Calculated properties

Compound  Space group  System  Functional  Remark  Result
LaPd4Sn2  P42/mnm  -  HISS  -  density of electronic states g(E) within roughly 0.4 eV on either side of the Fermi level 0.444 states/eV per atom
B2 CoAl  Pm-3m  Hf substituting for Al, 3.7% Hf  PBEsol  -  density of electronic states g(E) within roughly 0.4 eV on either side of the Fermi level 0.527 states/eV per atom
Sc2Zn3Ge  Fmmm, No. 69  -  HSE06  -  density of electronic states g(E) within roughly 0.4 eV on either side of the Fermi level 0.443 states/eV per atom
NbWS3Se  Pm  neutral Nb vacancy, 36-atom cell  HSE06+D3(BJ)  -  density of electronic states g(E) within roughly 0.4 eV on either side of the Fermi level 0.319 states/eV per atom
Nb2Ru3Al  P4/mmm  neutral Nb-on-Ru antisite (8-fold site), 24-atom cell  r2SCAN  -  density of electronic states g(E) within roughly 0.4 eV on either side of the Fermi level 0.450 states/eV per atom
Sn3Si4C3  P1  -  PBEsol+D3(BJ)  -  density of electronic states g(E) within roughly 0.4 eV on either side of the Fermi level 0.205 states/eV per atom
TiMo3Te8  P-6m2  -  HSE06  -  density of electronic states g(E) within roughly 0.4 eV on either side of the Fermi level 0.119 states/eV per atom
AlB2-type TiB2  -  chlorine on the boron site (ClB), 1 in 16  TM  -  density of electronic states g(E) within roughly 0.4 eV on either side of the Fermi level 0.341 states/eV per atom
Y2IrAuC  P4/mmm, No. 123  -  r2SCAN+SOC  -  density of electronic states g(E) within roughly 0.4 eV on either side of the Fermi level 0.326 states/eV per atom
Sc2PBi  P6_3/mmc, No. 194  antimony on the bismuth site (SbBi), 1 in 8  OFR2  -  density of electronic states g(E) within roughly 0.4 eV on either side of the Fermi level 0.434 states/eV per atom
Ti2CrRh  P4/mmm, No. 123  neutral vacancy on the titanium sublattice (VTi), 32-atom cell  r2SCAN  -  density of electronic states g(E) within roughly 0.4 eV on either side of the Fermi level 0.598 states/eV per atom; DOS spin polarization near E_F -57.16 %; cell spin magnetic moment 10.33 μ_B; maximum spin magnetic moment on a single atom 2.271 μ_B
Zr8In2C3N3  P-3m1, No. 164  -  HSE06  -  density of electronic states g(E) within roughly 0.4 eV on either side of the Fermi level 0.211 states/eV per atom
HfZr2  P-62m, No. 189  tantalum on the zirconium site (TaZr) (next to 6 Hf and 6 Zr), 25% Ta  LAK  -  density of electronic states g(E) within roughly 0.4 eV on either side of the Fermi level 1.040 states/eV per atom
TaMoN  P4/nmm, No. 129  -  mBEEF  -  density of electronic states g(E) within roughly 0.4 eV on either side of the Fermi level 0.268 states/eV per atom
SrAuAs  P-6m2, No. 187  mercury on the gold site (HgAu) (site 2 of 2), 1 in 12  optB86b-vdW  -  density of electronic states g(E) within roughly 0.4 eV on either side of the Fermi level 0.181 states/eV per atom
VCoPt14  P4/mmm, No. 123  -  BEEF-vdW  -  density of electronic states g(E) within roughly 0.4 eV on either side of the Fermi level 1.259 states/eV per atom; DOS spin polarization near E_F -10.07 %; maximum spin magnetic moment on a single atom 2.052 μ_B
Rh3In  I4/mmm, No. 139  -  r2SCAN+SOC  -  density of electronic states g(E) within roughly 0.4 eV on either side of the Fermi level 0.965 states/eV per atom
CrNi8  I4/mmm, No. 139  zinc on the nickel site (ZnNi) (next to 1 Cr and 11 Ni), 1 in 24  r2SCAN  -  density of electronic states g(E) within roughly 0.4 eV on either side of the Fermi level 1.194 states/eV per atom; DOS spin polarization near E_F -18.56 %; maximum spin magnetic moment on a single atom 2.612 μ_B
CsVS3  P-1, No. 2  -  PBEsol  -  density of electronic states g(E) within roughly 0.4 eV on either side of the Fermi level 0.349 states/eV per atom; DOS spin polarization near E_F -10.45 %; maximum spin magnetic moment on a single atom 0.397 μ_B
Ta7Cu6  R-3m, No. 166  -  r2SCAN+SOC  -  density of electronic states g(E) within roughly 0.4 eV on either side of the Fermi level 0.728 states/eV per atom
NbMoS2Se2  P-6m2, No. 187  neutral vacancy on the selenium sublattice (VSe), 24-atom cell  LDA  doubtful: the cells may differ in a second way, such as a distortion that only some of them made, so their differences needn't come from the stated change  density of electronic states g(E) within roughly 0.4 eV on either side of the Fermi level 0.500 states/eV per atom
CuHfP2  P4/nmm, No. 129  cobalt on the copper site (CoCu), 1 in 8  r2SCAN+rVV10  -  density of electronic states g(E) within roughly 0.4 eV on either side of the Fermi level 0.276 states/eV per atom
La2Ir4ZnGe3  P-4m2, No. 115  neutral vacancy on the lanthanum sublattice (VLa), 30-atom cell  r2SCAN+SOC  -  density of electronic states g(E) within roughly 0.4 eV on either side of the Fermi level 0.479 states/eV per atom
Pt7Sn  Fm-3m, No. 225  neutral vacancy on the platinum sublattice (VPt) (next to 12 Pt), 32-atom cell  BEEF-vdW  -  density of electronic states g(E) within roughly 0.4 eV on either side of the Fermi level 1.034 states/eV per atom
Ti5Ga11  P4mm, No. 99  -  HSEsol  -  density of electronic states g(E) within roughly 0.4 eV on either side of the Fermi level 0.264 states/eV per atom
MgCu3Ga2  P6_3/mmc, No. 194  tin on the magnesium site (SnMg), 1 in 6  r2SCAN+SOC  -  density of electronic states g(E) within roughly 0.4 eV on either side of the Fermi level 0.289 states/eV per atom
LaCdIn2Al4  P4/mmm, No. 123  -  WC  -  density of electronic states g(E) within roughly 0.4 eV on either side of the Fermi level 0.390 states/eV per atom
BaLa2Se3  P-3m1, No. 164  -  WC  -  density of electronic states g(E) within roughly 0.4 eV on either side of the Fermi level 0.456 states/eV per atom
Zr4AuN3  P6_3/mmc, No. 194  -  r2SCAN  -  density of electronic states g(E) within roughly 0.4 eV on either side of the Fermi level 0.395 states/eV per atom
SrRh2O6  P-31m, No. 162  -  r2SCAN  -  density of electronic states g(E) within roughly 0.4 eV on either side of the Fermi level 0.412 states/eV per atom; DOS spin polarization near E_F -60.18 %; maximum spin magnetic moment on a single atom 0.992 μ_B
Sr4As3PF4  Cm  -  r2SCAN+D3(BJ)  -  density of electronic states g(E) within roughly 0.4 eV on either side of the Fermi level 0.154 states/eV per atom; ΔH_mix relative to SrAsF (Cmcm) and SrPF (Cmcm) 3.959 meV atom⁻¹
CaYSe2  R-3m, No. 166  phosphorus on the selenium site (PSe), 1 in 14  r2SCAN  -  density of electronic states g(E) within roughly 0.4 eV on either side of the Fermi level 0.343 states/eV per atom